Computed values

crystal & space group & case & measured & method & remark & result \\
\hline
cubic RhMnNb₆ & Pm3̄, no. 200 & neutral Rh_Nb, 32-atom supercell & - & DFT-PBEsol & doubtful & average DOS within approximately ±0.4 eV of the Fermi level 0.941 states/eV per atom; electron spin polarization in an energy window around E_F -1.77 %; total spin moment m_s of the cell 0.514 μB; largest on-site spin moment 0.949 μB \\
triclinic Fe₂B₂O₅ & P1̄, no. 2 & neutral V_O (site 2 of 5), 36-atom supercell, referenced to the pure elements & - & DFT (LDA) & doubtful: it includes the strain energy of another functional's geometry & E_form 6.22 eV \\
trigonal Fe₂ZrBa₃O₉ & P3̄m1, no. 164 & K_Ba (site 2 of 2), 1-in-9 replacement & - & DFT-r2SCAN & - & total spin moment m_s of the cell 23 μB \\
monoclinic ScNa₂SbSe₄ & P2/m, no. 10 & Sn_Sb, 1-in-4 replacement & - & rVV10 & doubtful: it includes the strain energy of another functional's geometry & substitution energy E_sub -0.12 eV \\
orthorhombic Sc₂CsF₇ & Cmmm, no. 65 & neutral V_F (site 3 of 3), 30-atom supercell & - & DFT-r2SCAN & - & total spin moment m_s of the cell 1 μB; largest on-site spin moment 0.143 μB \\
1T-TaS₂ & P3̄m1, no. 164 & Sb_Ta, 1-in-9 replacement & - & r2SCAN+D3(BJ) & - & substitution energy E_sub 2.98 eV \\
trigonal VZrI₆ & P3̄1m, no. 162 & neutral Vac_I, 24-atom supercell, referenced to the pure elements & - & SevenNet-0+D3(BJ) (machine-learned potential) & not the ground state & E_form 2.15 eV \\
Ag3Br5 & C2/m & - & - & DFT-PBEsol & - & ΔE_f -0.40 eV/atom \\
rhombohedral NiBa₂Ge(112̄0) & R3m, no. 160 & 6.4-Å-thick slab & - & DFT-r2SCAN & - & average DOS within approximately ±0.2 eV of the Fermi level 1.122 states/eV per atom \\
BaCaHf2O6 & Imm2 & neutral O vacancy (site 3 of 3), 30-atom cell, from the pure elements & - & DFT-PBEsol & - & E_form 6.61 eV \\
Pd₂Te₂SeS & - & 2D form & - & r2SCAN+D3(BJ) & - & average DOS within approximately ±0.4 eV of the Fermi level 0.408 states/eV per atom \\
tetragonal Ag₄BaAs₂ & P4₂/mnm, no. 136 & S_As, 1-in-8 replacement & - & r2SCAN+SOC & doubtful: it includes the strain energy of another functional's geometry & substitution energy E_sub -0.77 eV \\
tetragonal Ga₃Ni₂Ru & P4/mmm, no. 123 & Au_Ni, 1-in-8 replacement & - & DFT-r2SCAN & - & lattice constant a 3.032 Å; c 8.410 Å; average distance from the impurity site to the 14 nearest atoms 2.777 Å; volume change per atom 2.980 % \\
tetragonal Mn₅WTi₄(1 1 0) & P4/mmm, no. 123 & 8.3-Å-thick slab & - & MACE-MPA-0 (machine-learned potential) & - & surface energy 2.42 J/m^2 \\
orthorhombic Fe₁₁Si & Cmmm, no. 65 & - & - & rMS-RPBEl & doubtful: it includes the strain energy of another functional's geometry & ΔE_f -0.10 eV/atom \\
orthorhombic VNbO₅ & Pnma, no. 62 & Zr_Nb, 1-in-4 replacement & - & DFT-r2SCAN & - & computed largest eigenvalue gap in the neighborhood of the Fermi level 2.101 eV; computed electronic gap between occupied and empty levels 0.000 eV \\
In4Al3As4Sb3 & R3m & neutral As vacancy (site 1 of 4), 42-atom cell, from the pure elements & - & r2SCAN+D3(BJ)-ATM & doubtful: it includes the strain energy of another functional's geometry & E_form 2.55 eV \\
orthorhombic Fe₃B & Pnma, no. 62 & - & - & DFT-PBEsol & - & average DOS within approximately ±0.4 eV of the Fermi level 1.014 states/eV per atom; electron spin polarization in an energy window around E_F 9.79 %; largest on-site spin moment 2.063 μB \\
monoclinic Re₂Hf₁₃Te₁₀ & C2/m, no. 12 & mid pair & - & r2SCAN+rVV10 & - & average DOS within approximately ±0.4 eV of the Fermi level 0.430 states/eV per atom \\
rhombohedral PtCaF₆ & R3̄, no. 148 & Lu_Ca, 1-in-4 replacement & - & DFT (LDA) & doubtful: it includes the strain energy of another functional's geometry & substitution energy E_sub -0.60 eV \\
orthorhombic InBa & Cmcm, no. 63 & - & - & PET-OMat-S (machine-learned potential) & - & mean atomic volume 37.8 A^3/atom \\
hexagonal TaB₂(101̄1) & - & 8.3-Å-thick slab & bulk TaB2 (P6/mmm): band gap 0 eV (metallic, no gap) & HISS & - & computed bandgap energy 0.00 eV \\
orthorhombic ZnSiO₃(0 1 0) & Pnc2, no. 30 & 7.2-Å-thick slab & - & DFT-HSE06 & - & computed direct gap E_g,dir 4.566 eV \\
scheelite-type ScLiF₄(0 0 1) & - & 7.5-Å-thick slab & - & DFT-PBEsol & - & EA 3.06 eV \\
tetragonal NiBa₃N₂O & P4/mmm, no. 123 & neutral V_Ba (6-fold site), 28-atom supercell, referenced to the pure elements & - & r2SCAN+rVV10 & - & E_form 4.33 eV \\
MnP-type PtSi & - & - & - & SCAN & - & average DOS within approximately ±0.4 eV of the Fermi level 0.239 states/eV per atom \\
cubic BiNiIn & F4̄3m, no. 216 & - & - & DFT-PBEsol & - & mean atomic volume 21.3 A^3/atom \\
MgZn5S5Se & Cm & neutral Zn vacancy (site 1 of 5), 36-atom cell, from the pure elements & - & DFT-r2SCAN & - & E_form 4.25 eV \\
tetragonal MgRbSb(1 0 0) & P4/nmm, no. 129 & 12.1-Å-thick slab & - & TM & doubtful: it includes the strain energy of another functional's geometry & surface energy 0.50 J/m^2 \\
orthorhombic Pt₂W(0 0 1) & Cmcm, no. 63 & 11.3-Å-thick slab & - & DFT-r2SCAN & - & average nearest-neighbor distance 2.672 Å; film thickness (nucleus to nucleus) 9.116 Å; separation of the closest pair of atoms 2.622 Å \\
hexagonal ordered Ba₀.₅Ca₀.₅S(112̄0) & P6₃/mmc, no. 194 & 10.4-Å-thick slab & - & r2SCAN+rVV10+SOC & - & valence band maximum below the vacuum level 4.03 eV \\
orthorhombic Zn₈Pt₂Mn(0 0 1) & Immm, no. 71 & 10.5-Å-thick slab & - & HISS & not the ground state & computed bandgap energy 0.00 eV \\